Computed values

| formula | space group | case | functional | remark | formation energy relative to that of N's most stable site (extreme Zr-rich limit, where a native defect costs no energy) [eV] | formation energy relative to that of N's most stable site (extreme Al-rich limit, where a native defect costs no energy) [eV] | formation energy relative to that of N's most stable site (chemical potentials midway between their two extremes) [eV] |
|---|---|---|---|---|---|---|---|
| Zr$_4$Al$_3$ | #191 | N in an interstitial position | DFT (PBEsol) | not checked against measurements | 0.00 | 0.00 | 0.00 |